Computed values

NiWP [No. 189] | r2SCAN | mean Bader charge (W): 0.87 e | mean Bader charge (Ni): -0.01 e | mean Bader charge (P): -0.85 e
MgInGa6 [P4/mmm] | r2SCAN | colour CIELAB (L*): 96 | colour CIELAB (a*): 0.00 | colour CIELAB (b*): 0.00 | colour CIELAB (C*): 0.00
Nb<sub>2</sub>Ti<sub>3</sub>Si<sub>4</sub> [No. 14] | r2SCAN | plasma frequency: 1.87 eV | rms Fermi velocity: 3.14 ×10⁵ m/s | resistivity times mean free path: 47.1 ×10⁻¹⁶ Ω m² | lowest plasma frequency: 1.77 eV | highest plasma frequency: 1.98 eV | resistivity times mean free path along best axis: 42.2 ×10⁻¹⁶ Ω m²
Fe<sub>5</sub>Ta<sub>3</sub>B<sub>2</sub> [No. 127] | r2SCAN | plasma frequency: 2.54 eV | rms Fermi velocity: 3.04 ×10⁵ m/s | resistivity times mean free path: 26.1 ×10⁻¹⁶ Ω m² | lowest plasma frequency: 1.28 eV | highest plasma frequency: 4.02 eV | resistivity times mean free path along best axis: 11.7 ×10⁻¹⁶ Ω m²
HfKSe<sub>2</sub>F [No. 11] | r2SCAN+rVV10 | formation energy: -2.25 eV/atom
Tl<sub>2</sub>K<sub>3</sub>CsCl<sub>6</sub> [No. 12] | r2SCAN+rVV10 | volume: 32.7 Å³/atom
InHf<sub>3</sub> [No. 139] | r2SCAN | colour CIELAB (L*): 79 | colour CIELAB (a*): -3 | colour CIELAB (b*): 0.00 | colour CIELAB (C*): 3
CaTlLiF<sub>6</sub> [No. 102] | r2SCAN | mean Bader basin volume (Li): 3.2 Å³ | mean Bader basin volume (Tl): 15.2 Å³ | mean Bader basin volume (Ca): 11.7 Å³ | mean Bader basin volume (F): 16.1 Å³